First-principles data

amorphous In-Ga-Zn oxide (In:Ga:Zn = 1:1:2), O atom (neighbours Ga at 1.83 Å (which has 3 O), Ga at 1.84 Å (4 O), Zn at 2.05 Å (4 O); 3.64 Å from the defect) at an O vacancy (charge +1; the missing O was bonded to 1 In, 1 Ga and 2 Zn; nearest metals Zn at 2.2 Å, Ga at 2.3 Å, In at 2.5 Å, Zn at 2.7 Å and Zn at 2.9 Å)
functional: HSE06 on r2SCAN geometries
remark: not checked against measurements; a learned potential made the glass; this form is never the stable one in HSE06
contact hyperfine parameter for O-17: -62.5 MHz
oxygen-17 principal hyperfine parameter A of smallest magnitude: -45.5 MHz
principal ¹⁷O HFCC (middle in magnitude): -46.0 MHz
principal ¹⁷O hyperfine coupling constant of largest magnitude: -96.0 MHz

amorphous In-Ga-Zn oxide (In:Ga:Zn = 2:3:1), O atom (neighbours Ga at 2.01 Å (which has 5 O), Ga at 2.02 Å (5 O), In at 2.10 Å (4 O), In at 2.25 Å (5 O); 3.41 Å from the defect) at an O vacancy (charge +1; the missing O was bonded to 1 In, 1 Ga and 1 Zn; nearest metals Ga at 1.7 Å, Zn at 2.0 Å, In at 2.1 Å, In at 3.2 Å and Zn at 3.5 Å)
functional: DFT-r2SCAN
remark: not checked against measurements; a learned potential made the glass; this form is never the stable one in HSE06
contact hyperfine parameter for O-17: -47.7 MHz
oxygen-17 principal hyperfine parameter A of smallest magnitude: -38.1 MHz
principal ¹⁷O HFCC (middle in magnitude): -38.2 MHz
principal ¹⁷O hyperfine coupling constant of largest magnitude: -66.7 MHz

amorphous InGaZnO4 (a-InGaZnO4), O atom (neighbours Zn at 1.97 Å (which has 4 O), Zn at 1.98 Å (5 O), Zn at 1.98 Å (4 O), Zn at 2.02 Å (4 O); 3.22 Å from the defect) at an O vacancy holding one H (charge 0; as H on metal; the missing O was bonded to 2 Ga and 1 Zn; nearest metals Ga at 1.9 Å, Zn at 2.5 Å, Ga at 2.9 Å, Ga at 3.0 Å and In at 3.6 Å)
functional: HSE06 on r2SCAN geometries
remark: not checked against measurements; a learned potential made the glass; this form is never the stable one in HSE06
contact hyperfine parameter for O-17: -53.8 MHz
oxygen-17 principal hyperfine parameter A of smallest magnitude: -43.5 MHz
principal ¹⁷O HFCC (middle in magnitude): -43.7 MHz
principal ¹⁷O hyperfine coupling constant of largest magnitude: -74.0 MHz

amorphous Ga2O3 (a-Ga2O3), O atom (neighbours Ga at 1.83 Å (which has 4 O), Ga at 1.84 Å (3 O), Ga at 1.92 Å (5 O); 2.9 Å from the defect) at an O vacancy (charge +1; the missing O was bonded to 3 Ga; nearest metals Ga at 1.7 Å, Ga at 2.1 Å, Ga at 2.4 Å, Ga at 3.2 Å and Ga at 3.4 Å)
functional: HSE06 on r2SCAN geometries
remark: not checked against measurements; a learned potential made the glass; this form is never the stable one in HSE06
contact hyperfine parameter for O-17: -88.0 MHz
oxygen-17 principal hyperfine parameter A of smallest magnitude: -79.0 MHz
principal ¹⁷O HFCC (middle in magnitude): -80.0 MHz
principal ¹⁷O hyperfine coupling constant of largest magnitude: -105 MHz

In-Ga-Zn oxide (amorphous, 1:2:1 metal atomic ratio), O atom (neighbours Zn at 1.95 Å (which has 4 O), Zn at 1.97 Å (5 O), In at 2.11 Å (5 O), Zn at 2.13 Å (4 O); 2.52 Å from the defect) at interstitial H (charge 0; as unbonded H; nearest metals Zn at 2.3 Å, Ga at 2.5 Å, Zn at 2.7 Å, Ga at 2.7 Å and In at 2.7 Å)
functional: LAK on r2SCAN geometries
remark: a learned potential made the glass; this form is never the stable one in HSE06
contact hyperfine parameter for O-17: -16.4 MHz
oxygen-17 principal hyperfine parameter A of smallest magnitude: -8.4 MHz
principal ¹⁷O HFCC (middle in magnitude): -8.7 MHz
principal ¹⁷O hyperfine coupling constant of largest magnitude: -32.1 MHz

amorphous In-Ga-Zn oxide (In:Ga:Zn = 4:2:3), O atom (neighbours Zn at 1.91 Å (which has 4 O), Zn at 1.92 Å (4 O), Zn at 2.01 Å (4 O), Zn at 2.02 Å (5 O); 2.46 Å from the defect) at interstitial H (charge 0; as H on metal; nearest metals Zn at 1.8 Å, In at 2.0 Å, Zn at 3.1 Å, In at 3.1 Å and Zn at 3.1 Å)
functional: DFT-r2SCAN
remark: a learned potential made the glass; the structure isn't a minimum in HSE06; this form is never the stable one in HSE06
contact hyperfine parameter for O-17: -23.4 MHz
oxygen-17 principal hyperfine parameter A of smallest magnitude: -8.5 MHz
principal ¹⁷O HFCC (middle in magnitude): -8.7 MHz
principal ¹⁷O hyperfine coupling constant of largest magnitude: -53.0 MHz

gallium zinc oxide (amorphous, 5 Ga per 1 Zn), O atom (neighbours Ga at 1.84 Å (which has 4 O), Ga at 1.91 Å (4 O), Zn at 2.15 Å (4 O); 1.6 Å from the defect) at an O vacancy (charge +1; the missing O was bonded to 3 Ga; nearest metals Ga at 1.6 Å, Ga at 2.0 Å, Ga at 2.1 Å, Zn at 3.1 Å and Ga at 3.1 Å)
functional: DFT-r2SCAN
remark: not checked against measurements; a learned potential made the glass; this form is never the stable one in HSE06
contact hyperfine parameter for O-17: -51.5 MHz
oxygen-17 principal hyperfine parameter A of smallest magnitude: -41.7 MHz
principal ¹⁷O HFCC (middle in magnitude): -42.1 MHz
principal ¹⁷O hyperfine coupling constant of largest magnitude: -70.8 MHz

In-Ga-Zn oxide (amorphous, 3:2:1 metal atomic ratio), O atom (neighbours Ga at 1.84 Å (which has 4 O), Ga at 1.88 Å (4 O), Zn at 2.02 Å (5 O); H at 2.22 Å; 2.22 Å from the defect) at interstitial H (charge 0; as H on metal; nearest metals Zn at 1.7 Å, Zn at 2.3 Å, Ga at 2.9 Å, Ga at 3.2 Å and Ga at 3.3 Å)
functional: DFT-r2SCAN
remark: a learned potential made the glass; the structure isn't a minimum in HSE06; this form is never the stable one in HSE06
contact hyperfine parameter for O-17: -43.8 MHz
oxygen-17 principal hyperfine parameter A of smallest magnitude: -25.8 MHz
principal ¹⁷O HFCC (middle in magnitude): -26.0 MHz
principal ¹⁷O hyperfine coupling constant of largest magnitude: -79.8 MHz

In-Ga-Zn oxide (amorphous, 1:4:1 metal atomic ratio), O atom (neighbours Ga at 1.80 Å (which has 3 O), Ga at 1.86 Å (4 O), In at 2.60 Å (6 O); 2.96 Å from the defect) at an O vacancy (charge +1; the missing O was bonded to 1 In and 2 Ga; nearest metals Ga at 1.8 Å, Ga at 1.9 Å, In at 2.2 Å, Ga at 3.0 Å and Ga at 3.2 Å)
functional: DFT-r2SCAN
remark: not checked against measurements; a learned potential made the glass; this form is never the stable one in HSE06
contact hyperfine parameter for O-17: -29.4 MHz
oxygen-17 principal hyperfine parameter A of smallest magnitude: -15.4 MHz
principal ¹⁷O HFCC (middle in magnitude): -15.9 MHz
principal ¹⁷O hyperfine coupling constant of largest magnitude: -56.9 MHz

amorphous Ga-Zn oxide (Ga:Zn = 1:1), O atom (neighbours Ga at 1.94 Å (which has 5 O), Ga at 1.97 Å (4 O), Ga at 2.13 Å (5 O), Zn at 2.28 Å (4 O); 1.9 Å from the defect) at an O vacancy (charge +1; the missing O was bonded to 1 Ga and 3 Zn; nearest metals Zn at 1.9 Å, Zn at 2.0 Å, Zn at 2.1 Å, Ga at 2.1 Å and Ga at 3.2 Å)
functional: HSE06 on r2SCAN geometries
remark: not checked against measurements; a learned potential made the glass; this form is never the stable one in HSE06
contact hyperfine parameter for O-17: -92.0 MHz
oxygen-17 principal hyperfine parameter A of smallest magnitude: -81.0 MHz
principal ¹⁷O HFCC (middle in magnitude): -82.0 MHz
principal ¹⁷O hyperfine coupling constant of largest magnitude: -112 MHz

gallium zinc oxide (amorphous, 2 Ga per 1 Zn), O atom (neighbours Ga at 1.88 Å (which has 4 O), Ga at 1.91 Å (4 O), Ga at 1.93 Å (3 O); 2.57 Å from the defect) at an O vacancy (charge +1; the missing O was bonded to 2 Ga and 1 Zn; nearest metals Zn at 1.9 Å, Ga at 1.9 Å, Ga at 2.5 Å, Ga at 3.1 Å and Ga at 3.2 Å)
functional: LAK on r2SCAN geometries
remark: not checked against measurements; a learned potential made the glass; this form is never the stable one in HSE06
contact hyperfine parameter for O-17: -117 MHz
oxygen-17 principal hyperfine parameter A of smallest magnitude: -104 MHz
principal ¹⁷O HFCC (middle in magnitude): -105 MHz
principal ¹⁷O hyperfine coupling constant of largest magnitude: -143 MHz

amorphous Ga-Zn oxide (Ga:Zn = 1:5), O atom (neighbours Zn at 1.94 Å (which has 3 O), Zn at 1.96 Å (4 O), Zn at 1.97 Å (4 O), Zn at 2.06 Å (4 O); 3.21 Å from the defect) at an O vacancy (charge +1; the missing O was bonded to 4 Zn; nearest metals Zn at 1.8 Å, Zn at 2.0 Å, Zn at 2.2 Å, Zn at 2.7 Å and Zn at 3.6 Å)
functional: LAK on r2SCAN geometries
remark: not checked against measurements; a learned potential made the glass; this form is never the stable one in HSE06
contact hyperfine parameter for O-17: -38.3 MHz
oxygen-17 principal hyperfine parameter A of smallest magnitude: -29.7 MHz
principal ¹⁷O HFCC (middle in magnitude): -29.9 MHz
principal ¹⁷O hyperfine coupling constant of largest magnitude: -55.3 MHz

In-Ga-Zn oxide (amorphous, 2:1:1 metal atomic ratio), O atom (neighbours In at 2.09 Å (which has 6 O), In at 2.12 Å (4 O), In at 2.16 Å (5 O); 3.0 Å from the defect) at an O vacancy (charge +1; the missing O was bonded to 2 In and 1 Ga; nearest metals Ga at 1.8 Å, In at 2.1 Å, In at 2.4 Å, In at 2.8 Å and Ga at 3.4 Å)
functional: HSE06 on r2SCAN geometries
remark: not checked against measurements; a learned potential made the glass; this form is never the stable one in HSE06
contact hyperfine parameter for O-17: -46.5 MHz
oxygen-17 principal hyperfine parameter A of smallest magnitude: -34.8 MHz
principal ¹⁷O HFCC (middle in magnitude): -35.1 MHz
principal ¹⁷O hyperfine coupling constant of largest magnitude: -69.5 MHz

In-Ga-Zn oxide (amorphous, 10:1:1 metal atomic ratio), O atom (neighbours Ga at 1.81 Å (which has 3 O), In at 2.11 Å (6 O), In at 2.15 Å (6 O); 3.21 Å from the defect) at an O vacancy (charge +1; the missing O was bonded to 2 In and 1 Ga; nearest metals Ga at 2.0 Å, In at 2.3 Å, In at 2.7 Å, Zn at 3.6 Å and Ga at 3.8 Å)
functional: DFT-r2SCAN
remark: not checked against measurements; a learned potential made the glass; this form is never the stable one in HSE06
contact hyperfine parameter for O-17: -55.7 MHz
oxygen-17 principal hyperfine parameter A of smallest magnitude: -43.1 MHz
principal ¹⁷O HFCC (middle in magnitude): -43.3 MHz
principal ¹⁷O hyperfine coupling constant of largest magnitude: -80.6 MHz

indium gallium oxide (amorphous, 1 In per 5 Ga), O atom (neighbours Ga at 1.85 Å (which has 4 O), Ga at 1.92 Å (4 O), Ga at 1.95 Å (4 O); 3.16 Å from the defect) at an O vacancy (charge +1; the missing O was bonded to 1 In and 2 Ga; nearest metals Ga at 1.9 Å, In at 2.2 Å, Ga at 2.4 Å, Ga at 3.4 Å and Ga at 3.7 Å)
functional: HSE06 on r2SCAN geometries
remark: not checked against measurements; a learned potential made the glass; this form is never the stable one in HSE06
contact hyperfine parameter for O-17: -45.3 MHz
oxygen-17 principal hyperfine parameter A of smallest magnitude: -39.1 MHz
principal ¹⁷O HFCC (middle in magnitude): -39.4 MHz
principal ¹⁷O hyperfine coupling constant of largest magnitude: -57.4 MHz

indium gallium oxide (amorphous, 1 In per 2 Ga), O atom (neighbours Ga at 1.83 Å (which has 5 O), Ga at 1.90 Å (5 O), In at 2.11 Å (4 O); 3.2 Å from the defect) at an O vacancy (charge +1; the missing O was bonded to 1 In and 3 Ga; nearest metals Ga at 2.1 Å, In at 2.1 Å, Ga at 2.2 Å, Ga at 2.4 Å and Ga at 3.2 Å)
functional: LAK on r2SCAN geometries
remark: not checked against measurements; a learned potential made the glass; it may ionize in a larger cell; this form is never the stable one in HSE06
contact hyperfine parameter for O-17: -85.0 MHz
oxygen-17 principal hyperfine parameter A of smallest magnitude: -74.0 MHz
principal ¹⁷O HFCC (middle in magnitude): -74.0 MHz
principal ¹⁷O hyperfine coupling constant of largest magnitude: -107 MHz

indium zinc oxide (amorphous, 1 In per 3 Zn), O atom (neighbours Zn at 1.94 Å (which has 4 O), Zn at 1.96 Å (3 O), In at 2.20 Å (5 O), Zn at 2.21 Å (5 O); 2.81 Å from the defect) at an O vacancy (charge +1; the missing O was bonded to 1 In and 3 Zn; nearest metals Zn at 1.9 Å, Zn at 2.0 Å, Zn at 2.1 Å, In at 2.2 Å and Zn at 3.1 Å)
functional: DFT-r2SCAN
remark: not checked against measurements; a learned potential made the glass; it may ionize in a larger cell; this form is never the stable one in HSE06
contact hyperfine parameter for O-17: -45.9 MHz
oxygen-17 principal hyperfine parameter A of smallest magnitude: -35.7 MHz
principal ¹⁷O HFCC (middle in magnitude): -35.9 MHz
principal ¹⁷O hyperfine coupling constant of largest magnitude: -66.2 MHz

In-Ga-Zn oxide (amorphous, 1:3:6 metal atomic ratio), O atom (neighbours Ga at 1.85 Å (which has 4 O), Ga at 1.87 Å (4 O), Zn at 2.02 Å (5 O); 2.61 Å from the defect) at interstitial H (charge 0; as H on metal; nearest metals Zn at 1.8 Å, Ga at 2.8 Å, Zn at 2.9 Å, Zn at 3.0 Å and Zn at 3.2 Å)
functional: LAK on r2SCAN geometries
remark: a learned potential made the glass; the structure isn't a minimum in HSE06; this form is never the stable one in HSE06
contact hyperfine parameter for O-17: -30.7 MHz
oxygen-17 principal hyperfine parameter A of smallest magnitude: -21.8 MHz
principal ¹⁷O HFCC (middle in magnitude): -22.1 MHz
principal ¹⁷O hyperfine coupling constant of largest magnitude: -48.1 MHz

In-Ga-Zn oxide (amorphous, 5:1:3 metal atomic ratio), O atom (neighbours Zn at 1.87 Å (which has 3 O), Zn at 2.01 Å (4 O), In at 2.16 Å (5 O), In at 2.34 Å (6 O); 3.56 Å from the defect) at an O vacancy (charge +1; the missing O was bonded to 2 In, 1 Ga and 1 Zn; nearest metals Ga at 1.8 Å, Zn at 2.0 Å, In at 2.5 Å, In at 3.0 Å and Ga at 3.5 Å)
functional: DFT-r2SCAN
remark: not checked against measurements; a learned potential made the glass; this form is never the stable one in HSE06
contact hyperfine parameter for O-17: -22.4 MHz
oxygen-17 principal hyperfine parameter A of smallest magnitude: -10.3 MHz
principal ¹⁷O HFCC (middle in magnitude): -10.5 MHz
principal ¹⁷O hyperfine coupling constant of largest magnitude: -46.6 MHz

indium gallium oxide (amorphous, 1 In per 1 Ga), O atom (neighbours Ga at 2.00 Å (which has 4 O), Ga at 2.12 Å (5 O), In at 2.21 Å (5 O), In at 2.32 Å (6 O); 2.07 Å from the defect) at an O vacancy (charge +1; the missing O was bonded to 3 In and 1 Ga; nearest metals Ga at 2.1 Å, In at 2.1 Å, In at 2.3 Å, In at 2.5 Å and Ga at 3.3 Å)
functional: DFT-r2SCAN
remark: not checked against measurements; a learned potential made the glass; this form is never the stable one in HSE06
contact hyperfine parameter for O-17: -67.7 MHz
oxygen-17 principal hyperfine parameter A of smallest magnitude: -58.8 MHz
principal ¹⁷O HFCC (middle in magnitude): -59.4 MHz
principal ¹⁷O hyperfine coupling constant of largest magnitude: -84.9 MHz

In-Ga-Zn oxide (amorphous, 3:1:1 metal atomic ratio), O atom (neighbours Zn at 1.95 Å (which has 4 O), Zn at 1.98 Å (3 O), Zn at 2.03 Å (4 O), Zn at 2.11 Å (4 O); 2.7 Å from the defect) at an O vacancy holding two H (charge +1; as two H on metals; the missing O was bonded to 1 In and 3 Zn; nearest metals Zn at 2.0 Å, Zn at 2.1 Å, In at 2.2 Å, Zn at 2.8 Å and Zn at 3.3 Å)
functional: DFT-r2SCAN
remark: a learned potential made the glass; the structure isn't a minimum in HSE06; this form is never the stable one in HSE06
contact hyperfine parameter for O-17: -13.0 MHz
oxygen-17 principal hyperfine parameter A of smallest magnitude: 2.2 MHz
principal ¹⁷O HFCC (middle in magnitude): 2.2 MHz
principal ¹⁷O hyperfine coupling constant of largest magnitude: -43.5 MHz

amorphous In-Ga-Zn oxide (In:Ga:Zn = 1:1:4), O atom (neighbours Ga at 1.87 Å (which has 4 O), Zn at 1.97 Å (3 O), Zn at 2.02 Å (4 O), Zn at 2.10 Å (5 O); 2.85 Å from the defect) at an O vacancy (charge +1; the missing O was bonded to 1 In and 3 Zn; nearest metals Zn at 1.7 Å, Zn at 1.9 Å, In at 2.1 Å, Zn at 2.5 Å and Ga at 3.6 Å)
functional: LAK on r2SCAN geometries
remark: not checked against measurements; a learned potential made the glass; it may ionize in a larger cell; this form is never the stable one in HSE06
contact hyperfine parameter for O-17: -45.3 MHz
oxygen-17 principal hyperfine parameter A of smallest magnitude: -37.2 MHz
principal ¹⁷O HFCC (middle in magnitude): -37.3 MHz
principal ¹⁷O hyperfine coupling constant of largest magnitude: -61.4 MHz

indium zinc oxide (amorphous, 1 In per 5 Zn), O atom (neighbours Zn at 1.88 Å (which has 3 O), Zn at 1.95 Å (4 O), Zn at 1.97 Å (4 O); 2.62 Å from the defect) at interstitial H (charge 0; as H on metal; nearest metals Zn at 1.7 Å, Zn at 1.7 Å, Zn at 2.4 Å, Zn at 2.5 Å and Zn at 2.9 Å)
functional: DFT-r2SCAN
remark: a learned potential made the glass; the structure isn't a minimum in HSE06; this form is never the stable one in HSE06
contact hyperfine parameter for O-17: -15.8 MHz
oxygen-17 principal hyperfine parameter A of smallest magnitude: 0.1 MHz
principal ¹⁷O HFCC (middle in magnitude): -0.2 MHz
principal ¹⁷O hyperfine coupling constant of largest magnitude: -47.2 MHz

indium gallium oxide (amorphous, 3 In per 1 Ga), O atom (neighbours In at 2.04 Å (which has 5 O), In at 2.14 Å (6 O), In at 2.17 Å (5 O); 5.48 Å from the defect) at an O vacancy holding one H (charge 0; as H on metal; the missing O was bonded to 2 In and 2 Ga; nearest metals Ga at 2.0 Å, In at 2.3 Å, Ga at 2.4 Å, In at 2.4 Å and Ga at 3.4 Å)
functional: LAK on r2SCAN geometries
remark: not checked against measurements; a learned potential made the glass; it may ionize in a larger cell; this form is never the stable one in HSE06
contact hyperfine parameter for O-17: -65.7 MHz
oxygen-17 principal hyperfine parameter A of smallest magnitude: -56.9 MHz
principal ¹⁷O HFCC (middle in magnitude): -57.0 MHz
principal ¹⁷O hyperfine coupling constant of largest magnitude: -83.3 MHz